DFT results

PET-OMat-S (machine-learned potential) predicts that Co3NiSe2S6 in C2/m (remark: doubtful: it includes the strain energy of another functional's geometry) has a mixing energy relative to Co3NiSe8 and Co3NiS8 in the C2/m structure of -0.280 meV/atom. DFT-r2SCAN gives Co3NiSe7S in Cm (remark: doubtful: it includes the strain energy of another functional's geometry) a mixing energy relative to Co3NiSe8 and Co3NiS8 in the C2/m structure of 1.900 meV/atom.